Computed values

Hf2Zn (I4/mmm); AM05; D(E) averaged from about 0.4 eV below to about 0.4 eV above EF: 0.732 states/eV per atom